Simulation summary

Calculations on LiCuSiS3 in Cc with HSE06 hybrid DFT yield a computed band gap E_g of 3.07 eV.

With the study of a defect (r²SCAN, against HSE06's band edges), we obtain for the Ag_i defect in calcium-ferrite-type CaGa2O4 in Pnma an E_f(defect) at E_F = (E_V + E_C)/2 for the most favorable chemical potentials of 6.11 eV and an interstitial incorporation energy of silver from its elemental phase, with the Fermi level at the centre of the band gap of 6.11 eV.

Calculations on the (11-20) surface of NiCuAl3 in P3m1 with the study of adsorption in HSE06+D4 (starting from r²SCAN's structures) yield a hydrogen adsorption energy E_ads at the HSE06-D4 level of -0.51 eV.

Calculations on a (102) slab of monoclinic Na3Ti14N18 in C2/m with r2SCAN meta-GGA yield an E_vac − E_F of 3.00 eV.

Calculations on orthorhombic RbLiO in Pnma with DD-RSH-CAM with spin-orbit coupling yield a computed minimum direct energy gap less the fundamental gap with the dielectric-dependent range-separated hybrid DD-RSH-CAM of 0.04 eV.

With r²SCAN+rVV10, we obtain for a (331) slab of cubic TlInCl2 in Fm-3m a surface energy per unit area of 0.28 J/m^2.

With r²SCAN+U, we obtain for monoclinic Li2VO3 in C2/m a G of 81 GPa and an E of 198 GPa.

Calculations on trigonal Li2Ca2Sn2Te5 in P-3m1 with r2SCAN meta-GGA yield an ε_elec from r2SCAN of 9.30.